Calculated properties

DFT (r2SCAN) gives LaPtZn in Pnma an enthalpy of formation of -0.97 eV per atom.

DFT (r2SCAN) gives TbScS3 (terbium scandium sulfide) in R32, No. 155 an enthalpy of formation of -2.26 eV per atom.

DFT-PBE predicts that Ba2C2O in P-3m1, No. 164 has an enthalpy of formation of -0.86 eV per atom.

PBE+U gives Mn2O9Rb2Se2 in R3m, No. 160 an enthalpy of formation of -1.56 eV per atom.

r2SCAN+U gives LiFeW2O8 in C2/c an enthalpy of formation of -2.17 eV per atom.

In the lab, CuS (hexagonal, P63/mmc) shows a formation enthalpy of -53 kJ/mol. DFT-PBE gives CuS in Fm-3m an enthalpy of formation of -0.08 eV per atom.

DFT (r2SCAN) gives KYPtSn intermetallic in F-43m, No. 216 an enthalpy of formation of -0.47 eV per atom.

r2SCAN+rVV10 predicts that RbCr2SbTe2 in P-6m2 has an enthalpy of formation of -0.56 eV per atom.

DFT-PBE gives K2HfP2 in Ibam an enthalpy of formation of -0.71 eV per atom.

DFT-PBE predicts that Li12Cu5Al3 in P4/mmm (no spin) has an enthalpy of formation of -0.10 eV per atom.

r2SCAN+rVV10 predicts that O4PoPt in P21/c, No. 14 has an enthalpy of formation of -0.89 eV per atom.

DFT (r2SCAN) predicts that Ba2YAuO4 (barium yttrium gold oxide) in P4/mmm, No. 123 has an enthalpy of formation of -2.67 eV per atom.

DFT (r2SCAN) gives ThPtSi (thorium platinum silicide) in I41md, No. 109 an enthalpy of formation of -1.26 eV per atom.

r2SCAN+rVV10 predicts that BiGeTaO6 in Cc has an enthalpy of formation of -2.25 eV per atom.

r2SCAN+rVV10 gives KBi2Cl7 in P1 an enthalpy of formation of -1.42 eV per atom.

DFT (r2SCAN) gives KGdCuO3 (potassium gadolinium copper oxide) in C2/m, No. 12 an enthalpy of formation of -2.23 eV per atom.